Simulation summary

DFT (r2SCAN) gives Cd substituting for Al (next to 8 Al, 3 Mo and 1 Ti) in TiMoAl6 (C2/m) (1 in 18) an a-axis lattice constant of 9.326 Å, a lattice parameter b of 3.785 Å, a cell length c of 7.640 Å, a doped-site bond distance d_avg, averaged over the 12 nearest neighbours of 2.830 Å and a change in average atomic volume of 1.562 %. DFT-PBEsol gives the (11-20) surface of rhombohedral Hg2STe (R3m) (d_slab = 8.8 Å) an ionization potential (IP) of 5.16 eV. PET-OMAD-S (machine-learned potential) predicts that the (11-20) surface of hexagonal TiMoN2 (P-6m2) (d_slab = 7.1 Å) has a surface energy γ of 2.30 J m-2. DFT (r2SCAN) gives the (010) surface of orthorhombic HfTiVN3 (Imm2) (d_slab = 8.7 Å) a density of states N(E) averaged over approximately EF ± 0.2 eV of 0.367 states/eV per atom and a spin polarization ratio near the Fermi energy of -20.20 %. PBE0@PBE predicts that a 2D sheet of ZrNCl has a calculated widest band gap in the vicinity of the Fermi level of 3.863 eV and a calculated energy of the lowest unoccupied state relative to the highest occupied state of 3.863 eV. SevenNet-0 (machine-learned potential) predicts that neutral Sb_As (site 1 of 2) in trigonal In4PAs2Sb (P3m1) (relative to the pure elements, supercell of 32 atoms) has a formation energy E_f of 0.36 eV. DFT-PBEsol gives neutral V_Si (site 1 of 6) in rhombohedral SnGeSi3 (R3m) (supercell size: 30 atoms) a density of states N(E) averaged over approximately EF ± 0.4 eV of 0.192 states/eV per atom. PBE+D3(BJ) predicts that a 2D sheet of monoclinic Mo5Se7Te3 (Cm) (2-layer stack) has a mean nearest-neighbor separation of 2.564 Å, a thickness between the outermost atoms of 10.16 Å and a mean spacing of neighbouring layers of 6.572 Å. DFT (LDA) predicts that a 2D sheet of monoclinic Hf2Te3S3 (Pm) (1 ML) has a density of states N(E) averaged over approximately EF ± 0.2 eV of 0.165 states/eV per atom. DFT-PBE predicts that Sn_Nb in orthorhombic KNaTaNbO6 (Pmmm) (1-in-4 replacement) (remark: doubtful: it includes the strain energy of another functional's geometry) has a ΔE_sub of 6.15 eV. DFT-PBEsol gives the (100) surface of orthorhombic TiIrO4 (Cmmm) (d_slab = 6.4 Å) a density of states N(E) averaged over approximately EF ± 0.2 eV of 0.495 states/eV per atom. DFT-PBE predicts that the (11-20) surface of norsethite BaMgC2O6 (R-3m) (d_slab = 10.2 Å) has a surface energy γ of 0.70 J m-2. DFT-PBE predicts that the (001) surface of monoclinic FeCoNi (P2/m) (d_slab = 6.1 Å) has a WF of 4.96 eV. DFT-PBEsol predicts that a neutral Al vacancy (site 1 of 2) in InAl3NAs3 (Cm) (32-atom cell) (remark: doubtful: the moment doesn't fit the electron count, so bands are partly filled on this k-mesh) has a net spin magnetic moment per cell of 0.664 μ_B and a highest spin moment of any atom of 0.146 μ_B. revPBE+D3(BJ) gives neutral Br_i in tetragonal KNaBr2F8 (I422) (supercell size: 24 atoms) a net spin magnetic moment per cell of 1 μ_B and a highest spin moment of any atom of 0.431 μ_B. AM05 gives orthorhombic Be3La2As2P2 (Amm2) (remark: doubtful: it includes the strain energy of another functional's geometry) a formation energy per atom of -0.57 eV atom⁻¹.